[hybrid DFT (HSE06)] AlZnON in No. 26 (remark: with a line 91% as strong at 775 cm⁻¹): strongest IR peak position in HSE06 = 546 cm^-1